{"compound": "ZrO2 + 12.5 at.% Sc (cation basis), orthorhombic Pbca, antipolar, with 3.12% of O sites empty to balance the dopant charge", "system": "clamped to the polar phase's (111) plane at 0% biaxial strain, in its own lowest orientation, one quasi-random Zr28Sc4O62 cell", "method": "r2SCAN+rVV10", "mean Sc charge state from Bader partitioning, positive for electron loss [e]": 2.12, "mean Zr charge state from Bader partitioning, positive for electron loss [e]": 2.68, "mean O charge state from Bader partitioning, positive for electron loss [e]": -1.35}